{"compound": "(0001)-oriented β-Si3N4 with 6.0 NH2 and 6.0 NH surface species per nm²", "system": "band of the antisymmetric Mo-F stretch of F bonded to Mo (mixed with the wag of NH2 bonded to Si; motion of the slab's own bonds; 5 modes per cell) at the reacting site before the step N-MoF5* + N2H4 → N-MoF4(NHNH2)* + HF (earlier: MoF6 binds at N-H and loses F as HF; one surface proton had also moved), 1.5 nm² surface cell", "method": "r²SCAN+rVV10", "remark": "less sure, as it couples to atoms that were held", "portion of the band attributable to the stated motion [%]": 42}
{"compound": "bare α-quartz SiO2(0001), closed by siloxane bridges", "system": "band of the antisymmetric deformation of CH3 bonded to N (mixed with the antisymmetric deformation of CH3 bonded to C; scissor of CH2 bonded to C and N; 8 modes per cell) at the reacting site after the step Hf(NEtMe)4 → Hf(NEtMe)3* + NEtMe*, 1.4 nm² surface cell", "method": "r²SCAN+rVV10", "remark": "the product may have lower forms", "portion of the band attributable to the stated motion [%]": 66}